Computed values

## fluorinated (110) surface of rutile SnO$_2$ bearing 4.7 terminal and 4.7 bridging F atoms per nm², following uptake of 6.2 HF molecules per nm², 1.29 nm² cell
r²SCAN+rVV10 results
remark: a rebuilt layer, which a real surface needn't reach; sensitive to the slab's thickness
⟨q$_{Bader}$⟩ before modification, lifted surface O bonded to 3 added H: -1.30 e
Bader charge after modification (mean), lifted surface O bonded to 3 added H: -1.22 e